Simulation summary

Within r²SCAN, Sc4CoRu (P4/mmm) is found to have a nearest-neighbour Sc–Co distance of 2.72 Å and a nearest-neighbour Sc–Ru distance of 2.73 Å. Within r²SCAN, anglesite (PbSO4) (Pnma) is found to have a nearest-neighbour S–O distance of 1.46 Å and a nearest-neighbour Pb–O distance of 2.59 Å. Within r²SCAN, Rb2CuF6 (I4/mmm) is found to have a nearest-neighbour Cu–F distance of 1.75 Å and a nearest-neighbour Rb–F distance of 2.97 Å. Ni3(PO4)2 (P21/c) was studied in r2SCAN+U, where its nearest-neighbour P–O distance equals 1.51 Å and its nearest-neighbour Ni–O distance equals 1.93 Å. C4H6Cl4N2Zr (P2_1/c) was studied in r2SCAN+rVV10, where its nearest-neighbour C–H distance equals 1.09 Å, its nearest-neighbour C–N distance equals 1.15 Å, its nearest-neighbour Zr–N distance equals 2.30 Å and its nearest-neighbour Zr–Cl distance equals 2.39 Å. Within r²SCAN, Fe2RhCu (Cmmm) is found to have a nearest-neighbour Fe–Cu distance of 2.59 Å and a nearest-neighbour Fe–Rh distance of 2.59 Å. K3Ac2NpSe6 (C2/m) was studied in r2SCAN+rVV10, where its nearest-neighbour Np–Se distance equals 2.99 Å, its nearest-neighbour Ac–Se distance equals 3.11 Å and its nearest-neighbour K–Se distance equals 3.31 Å. Within r²SCAN, Pt3AgZn4 (Pmmm) is found to have a nearest-neighbour Pt–Zn distance of 2.60 Å and a nearest-neighbour Ag–Zn distance of 2.66 Å. Cs2USb2S6 (C2/m) was studied in r2SCAN+rVV10, where its nearest-neighbour U–S distance equals 2.41 Å, its nearest-neighbour Sb–S distance equals 2.42 Å and its nearest-neighbour Cs–S distance equals 3.47 Å. Within r2SCAN+U, KPbCeBr6 (P-31c) is found to have a nearest-neighbour Ce–Br distance of 2.93 Å, a nearest-neighbour Pb–Br distance of 3.04 Å and a nearest-neighbour K–Br distance of 3.32 Å. Within r²SCAN, Mg2Cu3Ge (P6_3/mmc) is found to have a first-neighbor distance r(Cu–Cu) of 2.45 Å, a nearest-neighbour Cu–Ge distance of 2.49 Å and a nearest-neighbour Mg–Cu distance of 2.87 Å. Within r2SCAN+rVV10, In2SnBi2 (C2/m) is found to have a first-neighbor distance r(In–In) of 2.99 Å, a nearest-neighbour In–Sn distance of 3.01 Å and a nearest-neighbour Sn–Bi distance of 3.26 Å.